Sc3RuGa3Ge2 (P31m), Lu substituting for Sc, 1 in 9
functional: OFR2
DOS within ~0.4 eV of EF: 0.289 states/eV per atom

Ta3W2 (I4/mmm), Re_W, 1 of 10 replaced
functional: rev-vdW-DF2
DOS within ~0.4 eV of EF: 0.862 states/eV per atom

Sc8As3Te3Se (R-3m), neutral H_i, calculated in a cell of 30 atoms
functional: r²SCAN+D3(BJ)+SOC
DOS within ~0.4 eV of EF: 0.536 states/eV per atom

SrAu11Cu (P-1)
functional: r²SCAN+D3(BJ)-ATM
remark: doubtful
DOS within ~0.4 eV of EF: 0.239 states/eV per atom

theta-TaN, Pd_Ta, Pd doping level: 12.5%
functional: DFT-r2SCAN
DOS within ~0.4 eV of EF: 0.269 states/eV per atom

Pd3Ag7 (P-1)
functional: r²SCAN-L
DOS within ~0.4 eV of EF: 0.290 states/eV per atom

HfW2C2 (R-3m), neutral W_i, calculated in a cell of 35 atoms
functional: r²SCAN-L
DOS within ~0.4 eV of EF: 0.431 states/eV per atom

NbAu2 (P6/mmm)
functional: r²SCAN+D3(BJ)-ATM
DOS within ~0.4 eV of EF: 0.343 states/eV per atom

VW2CN2 (P3m1)
functional: DFT-r2SCAN
DOS within ~0.4 eV of EF: 0.328 states/eV per atom

SrRh4Ga6 (P-6m2)
functional: HSE12s
DOS within ~0.4 eV of EF: 0.347 states/eV per atom

Zr5Sn3C (P6_3/mcm), neutral V_Zr (17-fold site), calculated in a cell of 36 atoms
functional: DFT-r2SCAN
remark: doubtful: the average over energy may be far from the value at the Fermi level itself, and can even change the other way
DOS within ~0.4 eV of EF: 0.542 states/eV per atom

MgZrRh (Pnma)
functional: optB86b-vdW
DOS within ~0.4 eV of EF: 0.622 states/eV per atom